heavily Tl-doped Si3Ge (P-4m2) with 2.08% substitution on the Si sublattice (7.5×10²⁰ cm⁻³), ordered alloy host, neutral dopants in a periodic supercell, site with 2 Si and 2 Ge neighbors, lattice fixed at undoped r2SCAN values, C2v site, without spin-orbit coupling; r2SCAN meta-GGA (remark: not checked against measurements; another form is close in energy, and other methods may prefer it); energy of the conduction valley at 0.33 of the way from Γ to Z relative to the band edge (undoped host) 0.189 eV; change on doping in the energy of the conduction valley at 0.33 of the way from Γ to Z relative to the band edge 0.001 eV
heavily Tl-doped Si3Ge (P-4m2) with 3.12% substitution on the Ge sublattice (3.8×10²⁰ cm⁻³), ordered-alloy model without spin-orbit coupling, periodic arrangement of neutral dopant atoms, undoped bulk r2SCAN cell dimensions; TASK on r2SCAN geometries (remark: not checked against measurements); energy of the conduction valley at 0.33 of the way from Γ to Z relative to the band edge (undoped host) 0.254 eV; change on doping in the energy of the conduction valley at 0.33 of the way from Γ to Z relative to the band edge 0.010 eV